{"compound": "ZnMg3Te4", "space_group": "Pmm2", "method": "PET-MAD-S 1.6 (machine-learned potential)", "highest phonon frequency at q = 0 for the cell used in the calculation [cm^-1]": 284.0}
{"compound": "cubic SrHfO3", "space_group": "Pm-3m", "system": "at 10 GPa", "method": "hybrid DFT (HSE06)", "volume [Å³ per atom]": 13.1}
{"compound": "body-centered cubic SF6", "method": "rVV10", "calculated band gap Eg [eV]": 5.40}
{"compound": "InNi3", "space_group": "Pm-3m", "system": "+1.2% axial strain in the [001] direction", "method": "PBEsol+DMFT", "largest screened d-shell local moment in the paramagnetic phase [μB]": 0.210, "max. d-shell μ_inst [μB]": 1.002, "effective mass enhancement": 1.913}